Simulation summary

| Crystal | Case | Method | Remark | Result |
|---|---|---|---|---|
| amorphous ZrO2 between TiN(001) electrodes with 5.2 more O per nm² | O atom (bonded to 3 Zr at 2.02 to 2.16 Å; 3.9 Å into the amorphous ZrO2 from the electrode's outer plane) in a stack | r2SCAN ΔSCF | atoms' shifts narrowly missed their lab check; one small model of the interface; the oxide's binding energies are probably too high | EB(O 1s) relative to EF, calibrated to one measured peak 529.92 eV |
| β-Si3N4(0001) with 6.0 NH2 and 6.0 NH per nm² | O atom (in C6O6W; bonded to C; 4.3 Å above the adsorbate-free surface's top heavy atom; one of 4 alike) of reacted W(CO)6 (turned into C6H2NO6W (with NH2 from the slab, on Si)), coverage 0.67 per nm² | HSE06 ΔSCF on r2SCAN+rVV10 geometries | its lab check passed, but had no case like this; other products may be lower | O 1s core-electron binding energy (CEBE) from the adsorbate-free substrate's vacuum level on a scale anchored to one measured line 537.22 eV |
| hydroxyl-covered monoclinic HfO2(-111) with OH densities of 2.3 nm⁻² (terminal) and 2.3 nm⁻² (bridging) | surface O atom (bonded to Hf, and to Hf of the adsorbate; accepting an H bond from O; level with the adsorbate-free surface's top heavy atom) beside the adsorbed product of the step O-Hf(C5H5)(NMe2)2* + H2O → O-Hf(C5H5)(NMe2)(OH)* + HNMe2 (earlier: HfCp(NMe2)3 binds at O-H and loses NMe2 as HNMe2), surface coverage 0.76 nm⁻² | HSE06 ΔSCF on r2SCAN+rVV10 geometries | its lab check passed, but had no case like this; the product may have lower forms | O 1s core-electron binding energy (CEBE) from the adsorbate-free substrate's vacuum level on a scale anchored to one measured line 534.83 eV; O 1s chemical shift referenced to the substrate's own O 1s line -0.36 eV |
| hydroxylated w-ZnO(0001) with a bridging OH coverage of 5.6 nm⁻² | surface O atom (bonded to H and Zn, and to Ga of the adsorbate; 0.5 Å above the adsorbate-free surface's top heavy atom) beside the adsorbed product of the step O-GaEt2* + H2O → O-GaEt(OH)* + C2H6 (earlier: GaEt3 binds at O-H and loses Et as C2H6), surface coverage 0.92 nm⁻² | HSE06 ΔSCF on r2SCAN+rVV10 geometries | its lab check passed, but had no case like this; the slab has an unscreened polarization field; the slab's own field lowers the top's lines by roughly 0.2 eV against the substrate's; the product may have lower forms | O 1s core-electron binding energy (CEBE) from the adsorbate-free substrate's vacuum level on a scale anchored to one measured line 534.79 eV; O 1s chemical shift referenced to the substrate's own O 1s line 1.67 eV |
| pristine NiAl(110) | O atom (bonded to C; O-C 1.15 Å; one of 2 alike) of intact adsorbed Co(CO)3(NO), surface coverage 1.08 nm⁻² | r2SCAN ΔSCF on r2SCAN+rVV10 geometries | its lab check passed, but had no case like this | EB(O 1s) (EF = 0, calibrated to one experimental line) 532.46 eV |
| bare Si(100) p(2×2) surface with tilted dimers | O atom (in ClMoO2; bonded to Mo) of the adsorbed product of the step MoO2Cl2 → MoO2Cl* + Cl*, surface coverage 0.85 nm⁻² | HSE06 ΔSCF on r2SCAN+rVV10 geometries | its lab check passed, but had no case like this; the product may have lower forms; less sure, as electrons probably drifted into a level that the hole pulls down | O 1s core-electron binding energy (CEBE) from the adsorbate-free substrate's vacuum level on a scale anchored to one measured line 535.78 eV |
| α-cristobalite SiO2(101) with 4.9 single silanols per nm² | O atom (in C3H9O3Si; bonded to O and Si; accepting an H bond from O) of the adsorbed product of the step O-SiMe3* + O3 → O-SiMe2(OOOMe)* (earlier: SiMe3(NMe2) binds at O-H and loses NMe2 as HNMe2), coverage 0.61 per nm² | r2SCAN ΔSCF on r2SCAN+rVV10 geometries | its lab check passed, but had no case like this; the product may have lower forms; less sure, as electrons probably drifted into a level that the hole pulls down | O 1s core-electron binding energy (CEBE) from the adsorbate-free substrate's vacuum level on a scale anchored to one measured line 538.98 eV; O 1s chemical shift referenced to the substrate's own O 1s line 1.01 eV; O 1s final-state shift vs. the substrate line -0.60 eV |
| amorphous HfO2 MIM capacitor with Ru(0001) electrodes | O atom (bonded to 3 Hf at 2.11 to 2.25 Å and 2 Ru at 2.22 to 2.42 Å; 1.9 Å into the amorphous HfO2 from the electrode's outer plane) in a stack | PBEsol ΔSCF on r2SCAN geometries | atoms' shifts narrowly missed their lab check; one small model of the interface; the stack has a lower, rebuilt form; the oxide's binding energies are probably too high | EB(O 1s) relative to EF, calibrated to one measured peak 531.04 eV |
| bare Ru(0001) | O atom (bonded to C; one of 3 alike) of intact adsorbed W(CO)6, coverage 0.99 per nm² | PBEsol ΔSCF on r2SCAN+rVV10 geometries | its lab check passed, but had no case like this; at best metastable, as a reacted form is lower; a charge-transfer final state, so the main line may lie higher | EB(O 1s) (EF = 0, calibrated to one experimental line) 532.31 eV |
| Mo(110)/amorphous SiO2/Mo(110) with an excess of 1.8 O atoms nm⁻² | O atom (bonded to 2 Si at 1.62 to 1.72 Å and 1 Mo at 2.42 Å; 2.3 Å into the amorphous SiO2 from the electrode's outer plane) in a stack | LAK ΔSCF on r2SCAN geometries | atoms' shifts narrowly missed their lab check; one small model of the interface; the stack has a lower, rebuilt form; the oxide's binding energies are probably too high | EB(O 1s) relative to EF, calibrated to one measured peak 532.40 eV |
| clean anatase TiO2(101) | surface O atom (bonded to 3 Ti; 0.6 Å below the surface's top heavy atom; one of 6 alike) | PBEsol ΔSCF on r2SCAN+rVV10 geometries | - | oxygen 1s ionisation energy referred to the vacuum level and calibrated against one measured line 535.99 eV; O 1s chemical shift referenced to the substrate's own O 1s line 0.32 eV |
| am-Al2O3 with a surface OH concentration of 7.2 per nm² | surface O atom (bonded to Al, and to N of the adsorbate; 0.6 Å below the adsorbate-free surface's top heavy atom) beside reacted NH (turned into NH2 (with H from the slab, on O)), surface coverage 0.90 nm⁻² | PBEsol ΔSCF on r2SCAN+rVV10 geometries | one small patch, and a learned potential made the glass; the surface is metastable, as it has a lower form; other products may be lower | O 1s core-electron binding energy (CEBE) from the adsorbate-free substrate's vacuum level on a scale anchored to one measured line 537.01 eV; O 1s chemical shift referenced to the substrate's own O 1s line 0.96 eV |